Compound  Symmetry  System  Method  Remark  Magnetic moment per atom [μB/atom]  experiment
FeMoAl  P-3m1  -  WC  not the ground state  0.57  -
Nb1 Rh1 Sb1  F4̄3m, No. 216  -  AM05  -  0.00  -
Fe1 Ni10 Pt1  C2/m, No. 12  -  DFT-PBEsol  -  0.79  -
nickel nitride  P6̄m2, No. 187  constrained to the Mn₃N lattice  DFT (LDA)  -  0.11  -
ordered VS₁.₂₅Te₀.₇₅  P3m1, No. 156  -  BEEF-vdW  -  0.33  -
L12-ordered Fe₃Pt  -  -3% biaxial strain parallel to (111)  DFT-PBEsol  -  1.89  unstrained Fe3Pt (Cu3Au (L1_2) type, ordered, Pm-3m): saturation moment per atom 2.2 μB (extrapolated to 0 K, magnetization)
Cu2Sb-type manganese aluminum germanide  P4/nmm, No. 129  ε_[001] = +1%, uniaxial  DFT-PBEsol  -  0.61  unstrained MnAlGe (Cu2Sb type, P4/nmm): saturation moment per atom 0.567 μB
Al1 As4 Ga1 In1 V1  Pm, No. 6  -  DFT-PBEsol  -  0.25  -